{"formula": "clean (110) surface of tungsten", "case": "inhibitor layer of hexamethyldisilazane (bound by SiMe3(NHSiMe3) → Si2C6H18N* + ½ H2), supercell area of 1.48 nm²", "xc": "rev-vdW-DF2//r2SCAN+rVV10", "remark": "r2SCAN+rVV10 missed its lab check on layers' densities and losses", "reaction energy per added molecule from 0 to 0.7 per nm² [eV]": -1.32, "reaction energy per added molecule from 0.7 to 1.3 per nm² [eV]": -1.18}